[r2SCAN shifted to the HSE06 gap] K3Y(PO4)2 (No. 164): refractive index in the long-wavelength limit = 1.61, electronic part of the relative permittivity (εel) = 2.58, refractive index at a wavelength of 589 nm = 1.62, long-wavelength birefringence = 0.004, optical birefringence at 589 nm = 0.004, νd = 66
[r2SCAN shifted to the HSE06 gap] AgCu3S2 (Ibam): refractive index in the long-wavelength limit = 2.62, electronic part of the relative permittivity (εel) = 6.87, refractive index at a wavelength of 589 nm = 2.89, long-wavelength birefringence = 0.141, optical birefringence at 589 nm = 0.242, E_onset (direct absorption, α = 1/μm) = 2.38 eV
[r2SCAN shifted to the HSE06 gap] Cs2RbFe(CN)6 (No. 14): refractive index in the long-wavelength limit = 1.57, electronic part of the relative permittivity (εel) = 2.46, refractive index at a wavelength of 589 nm = 1.59, long-wavelength birefringence = 0.015, optical birefringence at 589 nm = 0.015, νd = 41
[r2SCAN+U shifted to the HSE06 gap] MgNiFe4O8 (C2/m): refractive index in the long-wavelength limit = 2.18, electronic part of the relative permittivity (εel) = 4.74, refractive index at a wavelength of 589 nm = 2.29, long-wavelength birefringence = 0.055, optical birefringence at 589 nm = 0.069, E_onset (direct absorption, α = 1/μm) = 3.23 eV
[r2SCAN+rVV10 shifted to the HSE06 gap] Rb2Ba6Sb5HO (No. 140): refractive index in the long-wavelength limit = 2.67, electronic part of the relative permittivity (εel) = 7.14, refractive index at a wavelength of 589 nm = 3.23, long-wavelength birefringence = 0.231, optical birefringence at 589 nm = 0.450, E_onset (direct absorption, α = 1/μm) = 1.64 eV
[r2SCAN shifted to the HSE06 gap] Li13P4N10Cl3 (No. 225): refractive index in the long-wavelength limit = 1.85, electronic part of the relative permittivity (εel) = 3.41, refractive index at a wavelength of 589 nm = 1.87, νd = 45, E_onset (direct absorption, α = 1/μm) = 6.06 eV, computed offset of the absorption onset above the band gap = 1.00 eV
[r2SCAN shifted to the HSE06 gap + spin-orbit coupling] Rb2UO2Cl4·2H2O (No. 2): refractive index in the long-wavelength limit = 1.63, electronic part of the relative permittivity (εel) = 2.65, refractive index at a wavelength of 589 nm = 1.65, long-wavelength birefringence = 0.019, optical birefringence at 589 nm = 0.030, νd = 34
[r2SCAN shifted to the HSE06 gap] NbBO4 (No. 82): refractive index in the long-wavelength limit = 1.68, electronic part of the relative permittivity (εel) = 2.82, refractive index at a wavelength of 589 nm = 1.71, long-wavelength birefringence = 0.000, optical birefringence at 589 nm = 0.000, νd = 34
[r2SCAN shifted to the HSE06 gap] Li7CmO6 (No. 1): refractive index in the long-wavelength limit = 2.12, electronic part of the relative permittivity (εel) = 4.51, refractive index at a wavelength of 589 nm = 1.88, long-wavelength birefringence = 0.355, optical birefringence at 589 nm = 0.292, E_onset (direct absorption, α = 1/μm) = 1.44 eV
[r2SCAN shifted to the HSE06 gap] MgCd(AsO4)F (No. 15): refractive index in the long-wavelength limit = 1.75, electronic part of the relative permittivity (εel) = 3.07, refractive index at a wavelength of 589 nm = 1.78, long-wavelength birefringence = 0.029, optical birefringence at 589 nm = 0.030, νd = 46
[r2SCAN shifted to the HSE06 gap] AgInW2O8 (No. 15): refractive index in the long-wavelength limit = 2.23, electronic part of the relative permittivity (εel) = 4.97, refractive index at a wavelength of 589 nm = 2.32, long-wavelength birefringence = 0.147, optical birefringence at 589 nm = 0.175, νd = 18
[r2SCAN shifted to the HSE06 gap] Tl3PuF7 (No. 8): refractive index in the long-wavelength limit = 1.74, electronic part of the relative permittivity (εel) = 3.03, refractive index at a wavelength of 589 nm = 1.78, long-wavelength birefringence = 0.048, optical birefringence at 589 nm = 0.057, νd = 29